formula; symmetry; system; method; result
La2InAlO6; P2_1/c; -; HSE06; computed band gap 5.72 eV
Mg10Sb2Te7; I-4m2; -; r2SCAN+rVV10; bulk modulus 39 GPa
NiNb3F18; R-3; -; r2SCAN+rVV10; bulk modulus 23 GPa
Na2BeSiSe4; I-4; -; r2SCAN; volume 23.5 Å³/atom
PdBi2; Pnnm; (110) surface; r2SCAN; surface energy 0.55 J/m2
YRh2As; Pnma; -; HSE06; computed band gap 0.00 eV
α-GeSe; -; point defect H(i); the study of a defect (r2SCAN+rVV10, against HSE06's band edges); defect's formation energy in mid-gap, under the growth that favours it 1.38 eV
Sc6GaN6; P4/nmm; -; r2SCAN; formation energy -1.94 eV/atom